First-principles data

At the r2SCAN level, the (100) surface of Ba2CePtO6 in Fm-3m (terminated by O over 2 Ba and, on the other side, terminated by CePtO4 over O) shows a mean surface energy of 1.15 J/m², a filled surface states above valence top of 0.35 eV, an empty surface states below conduction bottom of 0.63 eV and a mean tensile surface stress averaged over directions of 1.6 N/m.
According to r2SCAN, the (110) surface of gadolinium ruthenate in Fd-3m (terminated by half a plane of O over half a plane of GdRu, half a plane of O and GdRuO3) has a work function of 4.19 eV.